Simulation summary

Atomic fluorine adsorbed on the (0001) surface of Ru (space group P63/mmc, no. 194) (dense-packed B step with triangular microfacets, non-reconstructed (01-19) vicinal with an A-B-A-B step sequence and 10.5 Å mean step spacing, step-site F* bound to 2 Ru_edge, one every 8.1 Å of step) was studied in RPBE on rescaled PBEsol geometries (remark: not checked against measurements), where its energy relative to the most stable terrace site equals -0.45 eV.